Simulation summary

With r2SCAN, we obtain for LaAsS2 in Cm a bulk modulus of 24 GPa.
With MACE-MPA-0 (machine-learned potential), we obtain for barium scandium zinc germanide (BaScZn2Ge2) in P-3m1 a bulk modulus of 52 GPa.